Simulation summary

Calculations on ordered Hf₀.₈Zr₀.₂Se₂ in C2/m, monoclinic with PET-OMAD-S+D3(BJ) (machine-learned potential) yield a bulk modulus of 43 GPa.
With PBEsol, we obtain for TaNbC2 in P4/mmm a cell parameter a of 3.143 Å and a c lattice constant of 4.446 Å.
With LDA, we obtain for a neutral P interstitial in ScAlPAs in Pmn2₁, orthorhombic (32-atom cell, μ_i = μ_i(pure element)) (remark: doubtful: it includes the strain energy of another functional's geometry) a ΔE_f of 0.94 eV.
With HSE06, we obtain for Pb2Ge2SSeTe2 in Pmm2 (remark: doubtful: it includes the strain energy of another functional's geometry) a ΔH_mix relative to Pb₄SSeTe₂ (Pmm2) and Ge₄SSeTe₂ (Pmm2) of 27.21 meV atom⁻¹.